Computed values

r²SCAN gives RuIn2SbO8 (P2/c) an average volume per atom of 11.9 Å³/atom.